Calculated properties

AlNb$_{3}$O$_{6}$ (P6$_{3}$22, hexagonal)
functional: r2SCAN
magnetization M: 0.00 μB/atom

Ba3Cu2Sc2O5Se2 (I4/mmm)
functional: r2SCAN+rVV10
formation energy: -2.68 eV atom⁻¹

BaSrBiS4 (P-1, #2)
functional: r2SCAN+rVV10
formation energy: -1.55 eV atom⁻¹

Ca2YN2 (R-3m)
functional: r2SCAN
crystallographic density D$_{x}$: 3.25 g/cm^3
E$_{compound}$ − E$_{competing}$ phases: 19 meV atom⁻¹
E$_{coh}$: 4.88 eV atom⁻¹
density of states at the Fermi level: 0.14 per eV per atom